Calculated properties

- Pt2Mo-type MoNi2(001), top layer Ni, then Mo: DFT (r2SCAN) tensile surface stress averaged over directions 2.1 N/m
- Li7NbO6 (space group R3, rhombohedral), interstitial Li: r²SCAN with HSE06 band edges (remark: further charges may be stable; The perfect crystal gains by a distortion that a defect or a carrier set off in another calculation, so it is probably unstable at 0 K, and these numbers are for the undistorted form) emission width at 300 K (hole capture at charge 0) 0.74 eV
- wurtzite zinc sulphide(11-20), top layer ZnS, then ZnS, from the bulk band edges: DFT (r2SCAN) electron affinity 3.5 eV; vs experiment: ZnS (zincblende, F-43m): electron affinity 3.9 eV
- Cd2OS (space group I-42d), (101) surface, ending in half a plane of Cd over S, from the bulk band edges: hybrid DFT (HSE06) electron affinity 5.2 eV
- PdPtAgZn (space group P4mm), (100) surface, ending in half a plane of PdPt over AgZn: DFT (r2SCAN) work function 4.4 eV
- La3ONSe2(20-1) (space group C2/m, monoclinic), top layer O, then La, from the bulk band edges: DFT (r2SCAN) electron affinity 2.4 eV
- CuGaF6 (space group C2/m, monoclinic): r²SCAN+rVV10 exfoliation energy 18.1 meV/Å², exfoliation energy 49 meV/atom, layer ionisation energy 10.42 eV, layer electron affinity 8.29 eV
- ZnRhF5 (space group C2/c, monoclinic), interstitial Zn, optimal growth conditions for forming the defect: r²SCAN with HSE06 band edges (remark: further charges may be stable) formation energy with Fermi level in mid gap 1.49 eV